Calculations on Sr3AgSn3 (C2/m) with r²SCAN yield a net magnetic moment μ of 0.0 μB per atom.
Calculations on ordered Hg0.2Cd0.8S (I-4) with r2SCAN+rVV10 yield a net magnetic moment μ of 0.0 μB per atom.